Compound; Space group; Theory; Remark; Magnetic moment per atom [μB/atom]
HfZrIrCo; F-43m; r2SCAN+rVV10; not the ground state; 0.45